{"formula": "orthorhombic tungsten hafnium titanium oxide W2HfTiO8", "sg": "Pmmm", "xc": "GGA-PBE", "remark": "doubtful: the cell and its end members may not have kept one structure", "enthalpy of mixing ΔH_mix from the Pmmm end members WTiO4 and WHfO4 [meV/atom]": 4.212}